Calculated properties

[DD-PBE0] nitrogen-on-oxygen substitutional defect in InGaZnO4 (amorphous), O site originally coordinated by Ga (1.81 Å), Zn (2.00 Å) and In (2.10 Å), EF at the CBM, referenced to ½N2 and ½O2 (remark: a learned potential made the glass; not checked against measurements, and a related check on crystals missed; a single hole may be bound too weakly; one site in one model): defect formation energy E^f[X^q] for q = 0 = 4.85 eV
[rev-vdW-DF2] Ta(HBr)(NH) adsorbed on N-terminated ε-TaN(10-11) (remark: this method missed its lab check): formation energy ΔEf with respect to solid tantalum and gaseous HBr, NH3 and H2 = -1.18 eV
[HSE06 (relaxed in HSE06)] interstitial Cl in amorphous In-Ga-Zn oxide (In:Ga:Zn = 3:2:1), mean over sites, Fermi level at the conduction band minimum, against ½Cl2 (remark: a learned potential made the glass; not checked against measurements): defect formation energy E^f[X^q] for q = -1 = -0.39 eV
[RPBE//rev-vdW-DF2] atomic H adsorbed on Ir(111) precovered with 6.8 Cl per nm², 1.03 nm² cell (remark: the same calculation in rev-vdW-DF2 missed its lab check on clean surfaces): ΔE_form, H2(g) reference = -0.30 eV, ΔE_ads relative to the clean surface (positive = weaker adsorption) = 0.08 eV
[HISS] interstitial Cl in amorphous In-Ga-Zn oxide (In:Ga:Zn = 2:3:1), at a site where it rests at charge -1 as a chloride ion, with Cl bonded to In at 2.47 Å, In at 2.67 Å, Fermi level at the conduction band minimum, against ½Cl2 (remark: a learned potential made the glass; not checked against measurements; one site in one model): defect formation energy E^f[X^q] for q = -1 = -0.85 eV
[r²SCAN+rVV10//rev-vdW-DF2] RhCl on Rh(111) with 2.0 preadsorbed CN per nm², in-plane cell area 1.01 nm² (remark: the same calculation in rev-vdW-DF2 missed its lab check on clean surfaces; the slab's lower magnetic state isn't used): formation energy relative to Rh(s), HCl(g) and H2(g) = -0.98 eV, ΔE_ads relative to the clean surface (positive = weaker adsorption) = -1.09 eV
[rev-vdW-DF2] CH3CC adsorbed on the Al/Ni-terminated NiAl(110) surface (remark: this method missed its lab check): formation energy (reference species: CH4(g), H2(g)) = 3.53 eV
[r²SCAN+rVV10//rev-vdW-DF2] ZrI adsorbed on Si-terminated ZrSi2(021) (axes c < a < b) (remark: the same calculation in rev-vdW-DF2 missed its lab check): formation energy relative to Zr(s), HI(g) and H2(g) = -2.99 eV
[DFT (r2SCAN)] fluorine-on-oxygen substitutional defect in amorphous indium-gallium-zinc oxide (In:Ga:Zn molar ratio of 1:2:1), for EF at the conduction band minimum and ½F2 and ½O2 reservoirs, at the oxygen site formerly bound to gallium at 1.85 and 1.86 Å and indium at 2.22 Å (remark: a learned potential made the glass; not checked against measurements; one site in one model): defect formation energy E^f[X^q] for q = +1 = -1.00 eV
[rev-vdW-DF2] EtCp adsorbed on Ni-terminated δ-Ni2Si(100) (axes b < a < c) (remark: this method missed its lab check): formation energy (reference species: CH4(g), H2(g)) = 5.38 eV
[r²SCAN+rVV10//rev-vdW-DF2] Mo(NH2)F adsorbed on Mo/N-terminated β-Mo2N(001) (remark: the same calculation in rev-vdW-DF2 missed its lab check): formation energy ΔEf with respect to solid molybdenum and gaseous HF, NH3 and H2 = -1.84 eV
[DFT (r2SCAN)] interstitial H at the interface between SiO2 and Si0.75Ge0.25(110) strained to the Si lattice, 0.6 Å into the Si0.75Ge0.25 from interface 2, bonded to 2 Si at charge +1, bonded to 1 Si at charge -1, Fermi level at the VBM of Si0.75Ge0.25, against H2 molecules (remark: one site in one model; not checked against measurements): E^f (q = +1) = 1.07 eV, E^f (q = 0) = 1.40 eV, E^f (q = -1) = 1.47 eV